{"formula": "KSCN", "sg": "Cm", "xc": "DFT (r2SCAN)", "theoretical electronic band gap [eV]": 4.91}
{"formula": "LuCuTe2", "sg": "P2/m", "xc": "r2SCAN+rVV10", "minimum optical phonon frequency at q = 0 [cm-1]": 43, "maximum phonon frequency ω_max [cm-1]": 190}